First-principles data

LDA predicts that Li/Sc co-doped rocksalt ZnO with 25% Li and 25% Sc on the cation sites (stress-free, one quasi-random Zn24Li12Sc12O48 cell) (remark: the same calculation in r2SCAN+rVV10 missed its lab check) has an energy relative to the wurtzite phase of -110.9 meV per formula unit.

GGA-PBEsol gives cubic (zinc blende) GaN with 12.5 cation% substitutional Zn and compensating N vacancies (4.17% of N sites) (stress-free, one quasi-random Ga42Zn6N46 cell) (remark: not checked against measurements) an energy relative to the wurtzite phase of 28.3 meV per formula unit.

LDA predicts that magnesium-doped ZnO, rocksalt phase, doping level 75% of cation sites (stress-free, one quasi-random Mg36Zn12O48 cell) (remark: the same calculation in r2SCAN+rVV10 missed its lab check) has an energy relative to the wurtzite phase of -158.2 meV per formula unit.

GGA-PBEsol gives rock salt AlN with Ca on 8.33% of the cation sites and Ge on 8.33% of the cation sites (stress-free, one quasi-random Al40Ca4Ge4N48 cell) (remark: the same calculation in r2SCAN+rVV10 missed its lab check) an energy relative to the wurtzite phase of 255.5 meV per formula unit.

GGA-PBEsol predicts that zinc blende GaN with Er on 16.7% of the cation sites (stress-free, one quasi-random Ga40Er8N48 cell) (remark: not checked against measurements) has an energy relative to the wurtzite phase of 39.5 meV per formula unit.

GGA-PBEsol gives zb-AlN:Cr with Cr on 16.7% of cation sites (stress-free, one quasi-random Al40Cr8N48 cell) (remark: not checked against measurements) an energy relative to the wurtzite phase of -1.4 meV per formula unit.

GGA-PBEsol predicts that AlN:Zn,Si (25 and 25 cat%, respectively), layered hexagonal structure with the layers fixed flat (stress-free, one quasi-random Al24Zn12Si12N48 cell) (remark: not checked against measurements) has an energy relative to the wurtzite phase of 349.8 meV per formula unit.

r2SCAN+rVV10 predicts that Zn/Nb co-doped rocksalt GaN with 33.3% Zn and 16.7% Nb on the cation sites (stress-free, one quasi-random Ga24Zn16Nb8N48 cell) (remark: this method missed its lab check) has an energy relative to the wurtzite phase of 478.5 meV per formula unit.